DFT results

## α-cristobalite SiO2(101) slab bearing 4.9 single silanols (≡Si-OH) per square nanometer of surface, band of the torsion of OH bonded to Si (2 modes per cell) at the reacting site after the step O-H* + Hf(OMe)4 → O-Hf(OMe)3* + MeOH, supercell cross-section 1.6 nm²
GGA-PBEsol results
remark: not checked against measurements; the product may have lower forms
infrared intensity per cell for polarization perpendicular to the surface: 21 km/mol